* alpha-ZrNI: r2SCAN+rVV10 net magnetization 0.00 μ_B/atom
* Hf3 N1 P1 (Cmcm, #63): r²SCAN bulk modulus B 195 GPa
* zircon-type LuVO4 (I41/amd): HSE06 with spin-orbit coupling where it matters, over all directions electron effective mass 1.16 m0
* Gd1 Ge3 Ni1 (Cmmm, #65): r²SCAN surface energy γ of the lowest-energy face in its most stable termination 0.96 J/m2, electron work function for the energetically most favorable surface orientation and termination 4.07 eV
* Ca1 Cd4 Te5 (P3m1, #156): r2SCAN+rVV10 theoretical Eg 1.34 eV
* BaLa5Te8 (I-4): GGA-PBEsol crystallographic density Dx 6.91 g/cc, E_compound − E_competing phases 3 meV/atom, N(EF) 0.63 per eV per atom
* chalcopyrite CdSiSb2: HSEsol theoretical smallest valence-to-conduction band separation at the same k-point 1.02 eV, crystallographic density Dx 5.44 g/cc, E_compound − E_competing phases 61 meV/atom
* Bi1 Te3 Y4 (I4/mmm, #139): r2SCAN+rVV10 crystallographic density Dx 6.68 g/cc, E_compound − E_competing phases 18 meV/atom, cohesive energy Ec 4.89 eV atom⁻¹, N(EF) 0.51 per eV per atom